First-principles data

formula; space group; theory; Hill-averaged shear modulus G_H [GPa]; VRH Young's modulus [GPa]; ν_H; longitudinal wave velocity of the polycrystalline aggregate [km s⁻¹]; polycrystalline transverse sound velocity [km s⁻¹]; Θ_D (elastic) [K]
O6Pb2ScV; Amm2, No. 38; SevenNet-l3i5+D3(BJ) (machine-learned potential); 27.88; 75.37; 0.352; 4.058; 1.940; 272.2